| Crystal | Case | Theory | Remark | Result |
|---|---|---|---|---|
| single gas-phase pair of neutral Be and Re atoms | lowest unrestricted SCF solution located | scalar-relativistic LDA | unlike r2SCAN's | N↑ − N↓ at 2 Å separation 3 |
| an isolated pair of neutral Ti and Zr atoms | lowest electronic state found, spin-unrestricted | scalar-relativistic r²SCAN | - | N↑ − N↓ at 0.25 Å separation 2; N↑ − N↓ at 0.3 Å separation 2; N↑ − N↓ at 0.35 Å separation 4; N↑ − N↓ at 0.4 Å separation 4; N↑ − N↓ at 0.45 Å separation 2; N↑ − N↓ at 0.5 Å separation 0.00 |
| single gas-phase pair of neutral Cl and Kr atoms | lowest unrestricted SCF solution located | scalar-relativistic r²SCAN | - | N↑ − N↓ at 1.1 Å separation 1; N↑ − N↓ at 1.2 Å separation 1; N↑ − N↓ at 1.3 Å separation 1; N↑ − N↓ at 1.4 Å separation 1; N↑ − N↓ at 1.5 Å separation 1; N↑ − N↓ at 1.6 Å separation 1 |
| single gas-phase pair of neutral Sc and Ga atoms | lowest unrestricted SCF solution located | scalar-relativistic r²SCAN | - | N↑ − N↓ at 0.6 Å separation 4; N↑ − N↓ at 0.7 Å separation 4; N↑ − N↓ at 0.8 Å separation 4; N↑ − N↓ at 0.9 Å separation 4; N↑ − N↓ at 1 Å separation 4; N↑ − N↓ at 1.1 Å separation 0.00 |
| an isolated pair of neutral As and Br atoms | lowest electronic state found, spin-unrestricted | scalar-relativistic r²SCAN | - | N↑ − N↓ at 0.25 Å separation 2; N↑ − N↓ at 0.3 Å separation 0.00; N↑ − N↓ at 0.35 Å separation 0.00; N↑ − N↓ at 0.4 Å separation 0.00; N↑ − N↓ at 0.45 Å separation 0.00; N↑ − N↓ at 0.5 Å separation 0.00 |
| single gas-phase pair of neutral Mo and Tc atoms | lowest unrestricted SCF solution located | scalar-relativistic LDA | unlike r2SCAN's | N↑ − N↓ at 0.3 Å separation 1; N↑ − N↓ at 0.5 Å separation 1 |
| single gas-phase pair of neutral H and V atoms | lowest unrestricted SCF solution located | scalar-relativistic r²SCAN | - | N↑ − N↓ at 0.25 Å separation 4; N↑ − N↓ at 0.3 Å separation 4; N↑ − N↓ at 0.35 Å separation 4; N↑ − N↓ at 0.4 Å separation 4; N↑ − N↓ at 0.45 Å separation 4; N↑ − N↓ at 0.5 Å separation 4 |
| single gas-phase pair of neutral Cr and Pb atoms | lowest unrestricted SCF solution located | scalar-relativistic CCSD(T) | unlike r2SCAN's | N↑ − N↓ at 1.2 Å separation 0.00; N↑ − N↓ at 1.4 Å separation 2; N↑ − N↓ at 1.5 Å separation 2 |
| single gas-phase pair of neutral Na and Tc atoms | lowest unrestricted SCF solution located | scalar-relativistic r²SCAN | - | N↑ − N↓ at 0.8 Å separation 2; N↑ − N↓ at 0.9 Å separation 2; N↑ − N↓ at 1 Å separation 2; N↑ − N↓ at 1.1 Å separation 2; N↑ − N↓ at 1.2 Å separation 2; N↑ − N↓ at 1.3 Å separation 2 |
| single gas-phase pair of neutral Ta and Tl atoms | lowest unrestricted SCF solution located | scalar-relativistic LDA | unlike r2SCAN's | N↑ − N↓ at 1.8 Å separation 0.00; N↑ − N↓ at 2 Å separation 0.00; N↑ − N↓ at 2.2 Å separation 0.00; N↑ − N↓ at 2.4 Å separation 4 |
| single gas-phase pair of neutral Co and Kr atoms | lowest unrestricted SCF solution located | scalar-relativistic Hartree-Fock | unlike r2SCAN's | N↑ − N↓ at 1.5 Å separation 3; N↑ − N↓ at 1.6 Å separation 3; N↑ − N↓ at 1.8 Å separation 3 |
| single gas-phase pair of neutral Be and Si atoms | lowest unrestricted SCF solution located | scalar-relativistic MP2 | unlike r2SCAN's | N↑ − N↓ at 1.2 Å separation 0.00 |
| single gas-phase pair of neutral Bi atoms | lowest unrestricted SCF solution located | scalar-relativistic Hartree-Fock | unlike r2SCAN's | N↑ − N↓ at 0.7 Å separation 4 |
| single gas-phase pair of neutral La and Ta atoms | lowest unrestricted SCF solution located | scalar-relativistic LDA | unlike r2SCAN's | N↑ − N↓ at 1.5 Å separation 2; N↑ − N↓ at 1.6 Å separation 2; N↑ − N↓ at 1.8 Å separation 2 |
| single gas-phase pair of neutral Se and Mo atoms | lowest unrestricted SCF solution located | scalar-relativistic r²SCAN | - | N↑ − N↓ at 0.8 Å separation 0.00; N↑ − N↓ at 0.9 Å separation 0.00; N↑ − N↓ at 1 Å separation 0.00; N↑ − N↓ at 1.1 Å separation 0.00; N↑ − N↓ at 1.3 Å separation 2; N↑ − N↓ at 1.8 Å separation 4 |
| single gas-phase pair of neutral B and V atoms | lowest unrestricted SCF solution located | scalar-relativistic LDA | unlike r2SCAN's | N↑ − N↓ at 0.4 Å separation 2; N↑ − N↓ at 0.45 Å separation 2; N↑ − N↓ at 0.5 Å separation 2; N↑ − N↓ at 0.6 Å separation 2; N↑ − N↓ at 0.7 Å separation 2; N↑ − N↓ at 0.8 Å separation 2 |
| an isolated pair of neutral Te and Hg atoms | lowest electronic state found, spin-unrestricted | scalar-relativistic MP2 | unlike r2SCAN's | N↑ − N↓ at 2.6 Å separation 0.00 |
| an isolated pair of neutral Sb and La atoms | lowest electronic state found, spin-unrestricted | scalar-relativistic ωB97M-V | unlike r2SCAN's | N↑ − N↓ at 0.6 Å separation 4 |
| single gas-phase pair of neutral Sc and Sr atoms | lowest unrestricted SCF solution located | scalar-relativistic r²SCAN | - | N↑ − N↓ at 0.25 Å separation 3; N↑ − N↓ at 0.3 Å separation 3; N↑ − N↓ at 0.4 Å separation 1; N↑ − N↓ at 0.45 Å separation 1; N↑ − N↓ at 0.5 Å separation 1; N↑ − N↓ at 0.6 Å separation 3 |
| an isolated pair of neutral Rb and Te atoms | lowest electronic state found, spin-unrestricted | scalar-relativistic PBE0 | unlike r2SCAN's | N↑ − N↓ at 0.5 Å separation 5 |
| single gas-phase pair of neutral Cd and Hg atoms | lowest unrestricted SCF solution located | scalar-relativistic r²SCAN | - | N↑ − N↓ at 2.6 Å separation 0.00; N↑ − N↓ at 2.8 Å separation 0.00; N↑ − N↓ at 3 Å separation 0.00 |
| single gas-phase pair of neutral K and Sb atoms | lowest unrestricted SCF solution located | scalar-relativistic CCSD(T) | unlike r2SCAN's | N↑ − N↓ at 0.25 Å separation 2 |
| single gas-phase pair of neutral Cd and Pt atoms | lowest unrestricted SCF solution located | scalar-relativistic r²SCAN | spin-contaminated, so the true ground state's may differ | N↑ − N↓ at 1.1 Å separation 0.00; N↑ − N↓ at 2.4 Å separation 0.00 |
| single gas-phase pair of neutral Pt and Pb atoms | lowest unrestricted SCF solution located | scalar-relativistic r²SCAN | spin-contaminated, so the true ground state's may differ | N↑ − N↓ at 0.5 Å separation 0.00 |
| single gas-phase pair of neutral Ag and Sn atoms | lowest unrestricted SCF solution located | scalar-relativistic r²SCAN | spin-contaminated, so the true ground state's may differ | N↑ − N↓ at 0.5 Å separation 1 |
| single gas-phase pair of neutral Sc and Kr atoms | lowest unrestricted SCF solution located | scalar-relativistic r²SCAN | - | N↑ − N↓ at 0.6 Å separation 1; N↑ − N↓ at 0.7 Å separation 1; N↑ − N↓ at 0.8 Å separation 1; N↑ − N↓ at 0.9 Å separation 1; N↑ − N↓ at 1 Å separation 5; N↑ − N↓ at 1.1 Å separation 5 |
| single gas-phase pair of neutral Ca and Se atoms | lowest unrestricted SCF solution located | scalar-relativistic CCSD(T) | unlike r2SCAN's | N↑ − N↓ at 1.2 Å separation 0.00 |
| single gas-phase pair of neutral B and Lu atoms | lowest unrestricted SCF solution located | scalar-relativistic r²SCAN | - | N↑ − N↓ at 1.6 Å separation 0.00; N↑ − N↓ at 1.8 Å separation 4 |
| single gas-phase pair of neutral Cr and Ni atoms | lowest unrestricted SCF solution located | scalar-relativistic PBE0 | unlike r2SCAN's | N↑ − N↓ at 0.9 Å separation 2; N↑ − N↓ at 1.2 Å separation 2 |
| single gas-phase pair of neutral Ne and Fe atoms | lowest unrestricted SCF solution located | scalar-relativistic CCSD(T) | unlike r2SCAN's | N↑ − N↓ at 0.25 Å separation 0.00 |
| single gas-phase pair of neutral B and Cu atoms | lowest unrestricted SCF solution located | scalar-relativistic r²SCAN | - | N↑ − N↓ at 1.4 Å separation 2; N↑ − N↓ at 1.5 Å separation 0.00; N↑ − N↓ at 1.6 Å separation 0.00 |
| single gas-phase pair of neutral Ca and Y atoms | lowest unrestricted SCF solution located | scalar-relativistic ωB97M-V | unlike r2SCAN's | N↑ − N↓ at 0.7 Å separation 1; N↑ − N↓ at 0.8 Å separation 1; N↑ − N↓ at 2 Å separation 1; N↑ − N↓ at 2.6 Å separation 3; N↑ − N↓ at 2.8 Å separation 3 |